Formula  Symmetry  System  Functional  Result
monoclinic Ir1 Rh2 Se6  C2/m, monoclinic  -  DFT-r2SCAN  ρλ figure of merit along the worst transport axis 120 ×10⁻¹⁶ Ω m²
Y4RuIr2  R-3m  99Ru Mössbauer spectrum  DFT-r2SCAN  chemical isomer shift of Ru relative to ruthenium metal -0.24 mm/s; eQV_zz(Ru) 0.04 mm/s; Ru-site Vzz 0.57 ×10²¹ V/m²; ruthenium electric field gradient (EFG) asymmetry parameter 0.00
K2TlAcO4  P2/m  -  DFT-r2SCAN  electron mass parallel to the b-axis 0.32 m_0; electron effective mass at 2° from the a axis 0.33 m_0; electron effective mass along a direction 2° from the reciprocal axis c* 0.46 m_0
tetragonal Fe1 H2 Li1 O6 P2  I-42d, tetragonal  -  r2SCAN+U  largest local spin moment inside an integration sphere 4.06 μB; avg. spin splitting (VBM − 1 eV to VBM) 0.019 eV; mean spin splitting ⟨ΔEs⟩ of the empty bands (lowest 1 eV) 0.001 eV; energy by which the best altermagnetic configuration is favored over the best non-altermagnetic one 1.9 meV per magnetic atom
orthorhombic Hf1 Rh4 Sc1 Si2  Amm2, orthorhombic  -  DFT-r2SCAN  average Bader volume of Sc 10.0 Å³; average Bader volume of Hf 12.6 Å³; average Bader volume of Rh 18.5 Å³; average Bader volume of Si 11.9 Å³
rhombohedral Ga1 Se8 Ti4  R-3m, rhombohedral  -  DFT-r2SCAN  ΔEf -1.2 eV/atom
orthorhombic Ba1 Ca1 O7 V2  Pnma, orthorhombic  -  DFT-r2SCAN  me* 4.70 m_0
rhombohedral Cs1 F6 Ga1 Na2  R3, rhombohedral  -  DFT-r2SCAN  energy above the ground-state hull 75 meV per atom; cohesive energy per atom 4.07 eV/atom; crystallographic density Dx 3.87 g cm⁻³
hexagonal C3 Hf4 Zn1  P6_3/mmc, hexagonal  -  DFT-r2SCAN  mean Bader effective charge QB of Hf 1.87 e; mean Bader effective charge QB of Zn -1.06 e; mean Bader effective charge QB of C -2.14 e
tetragonal Li2 N4 Pu1 U1  I-4m2, tetragonal  -  DFT-r2SCAN  U 6d orbital occupancy per atom 2.0; mean energy of the filled uranium 6d states measured from the valence band edge -3.58 eV; U 5f orbital occupancy per atom 2.6; mean energy of the filled uranium 5f states measured from the valence band edge -1.96 eV; Pu 6d orbital occupancy per atom 1.9; mean energy of the filled plutonium 6d states measured from the valence band edge -3.23 eV
rhombohedral F6 In2 Sn1 Zn1  R-3, rhombohedral  -  DFT-r2SCAN  Pugh's ductility index (B/G) 3.09; vl 3.53 km/s; speed of sound (transverse waves) 1.68 km/s; Debye velocity 1.89 km/s; Debye temperature TD 223 K; minimal lattice thermal conductivity (k_min) 0.60 W/(m·K)
tetragonal Fe1 O4 Sn1 Zn1  P4_122, tetragonal  -  r2SCAN+U  dNN(Fe–O) 1.99 Å; dNN(Sn–O) 2.04 Å; dNN(Zn–O) 2.08 Å
tetragonal Mg2 Nb1 Pt9  P4/mmm, tetragonal  -  DFT-r2SCAN  real part of the dielectric function at 633 nm 4.4; imaginary part of the dielectric constant at a wavelength of 633 nm 46
LaNiGe2  Cmmm  -  DFT-r2SCAN  average Bader volume of La 21.7 Å³; average Bader volume of Ni 13.9 Å³; average Bader volume of Ge 21.1 Å³
tetragonal SrC2  I4/mmm  -  r2SCAN shifted to the HSE06 gap  refractive index at 589 nm (E ⊥ c) 1.79; refractive index along the c axis at 589 nm 2.08
C12H18Cl2N2O2  P-1  -  r2SCAN+rVV10  n-type DOS effective mass 5.5 m_0; effective conduction band density of states (300 K) 3.2e+20 per cm³; energy separation to the next conduction band 0.25 eV; effective mass of a hole (m*h) 20 m_0; valence-band density-of-states effective mass 14 m_0; NV (300 K) 1.3e+21 per cm³